* GaSi2GeC3N (Pm): DFT-PBEsol static ε_r 11.0
* K2AuAgO4 (Amm2): DFT (LDA) (remark: doubtful: it includes the strain energy of another functional's geometry) formation enthalpy -0.96 eV atom⁻¹
* Hf6TiC5N2 (Cm), neutral Hf vacancy (site 1 of 6), 42-atom cell: DFT-PBEsol (remark: doubtful: the average over energy may be far from the value at the Fermi level itself, and can even change the other way) density of states within about 0.4 eV of the Fermi energy 0.175 states/eV per atom
* Ca4Sb2N(100) surface (I4/mmm), 11.8 Å thick film: DFT-r2SCAN surface energy γ 0.79 J/m^2